Calculated properties

1. oxygen on the (111) face of nickel: BEEF-vdW (Quantum ESPRESSO) E_ad of O at 1/4 ML coverage -2.23 eV, adsorption energy of oxygen on increasing the coverage from 1/4 to 1/2 ML -1.20 eV, change in work function at a coverage of 1/4 monolayer 0.80 eV
2. O-covered Mo(110) prepared by dosing 1000 L of O₂ at 250 K: kinetic Monte Carlo on the mean of r2SCAN and BEEF-vdW surface coverage of O atoms 1 ML
3. (101̄5) grain boundary in Ru with interstitial S at site 1 and substitutional S at the loose site: PET-MAD (a learned potential) E_seg per defect -0.873 eV, interfacial energy of the grain boundary 0.827 J m⁻², excess free volume 0.928 Å
4. (10-13) grain boundary in Ru with O in hole 1 and O for its roomy atom and its tight atom taken out: LDA (CP2K, on a learned potential's structure) GB resistance-area product (RA) 1.312 fΩ m²
5. As for Si in plane 5 (site 1, with 4 Si as neighbours) at a contact of amorphous Ti0.50Si0.50 on Si, sample 3: r²SCAN dopant-induced volume change ΔV 3.60 Å^3, E_res after dopant removal 0.00057 eV, absolute residual volume change after dopant removal 0.20 Å^3
6. amorphous Ti₀.₅₀Si₀.₅₀ contact on Si (sample 15) with In in place of the Si atom at site 4 in the film (adjacent to 6 Ti and 2 Si): HSE06 with spin–orbit coupling segregation energy relative to the bulk -1.75 eV, change in n-type Schottky barrier height -0.210 eV
7. oxygen adsorbed on a single atomic layer of aluminum over copper on platinum (111) subjected to -3% strain: r2SCAN (our DFT code, free layers: 2, k points: 12, layers: 4, spin orbit: False) E_ad of O at 1/4 ML coverage -4.28 eV, adsorption energy of oxygen on increasing the coverage from 1/4 to 1/2 ML -4.51 eV
8. substitutional P on Si site 1 (2 Pt and 2 Si neighbors) in layer 1 of the a-Pt₀.₅₀Si₀.₅₀/Si interface (sample 2): r²SCAN dopant-induced volume change ΔV 0.965 Å^3, E_res after dopant removal 0.00063 eV, absolute residual volume change after dopant removal 0.17 Å^3
9. Σ19(331) grain boundary in Rh with substitutional P at the tight site: r2SCAN (our DFT code, on a learned potential's structure, mesh ang: 32) E_seg per defect -0.547 eV
10. H diffusion along Si¹⁺–O–Si⁴⁺ at the Si(110)/SiO₂ interface (model D, crossing 16, Si–O–Si angle 140°): HSE06 (CP2K, on a learned potential's structure) E_final − E_initial for the jump 0.129 eV, migration barrier 1.13 eV
11. Si-doped W Σ13(510) GB (Si_i at site 1 + Si_W at the tight site): r2SCAN (our DFT code, on a learned potential's structure) GB resistance-area product (RA) 2.073 fΩ m²
12. Se for Si in the film (site 14, with 5 Ti and 3 Si as neighbours) at a contact of amorphous Ti0.50Si0.50 on Si, wide sample 5: r2SCAN (VASP, relaxed, force limit: 0.01) segregation energy relative to the bulk -1.46 eV, change in n-type Schottky barrier height -0.0264 eV, dopant-induced volume change ΔV 4.75 Å^3